Computed values

According to rSCAN, wurtzite MgSe has a volume per atom of 26 Å³/atom.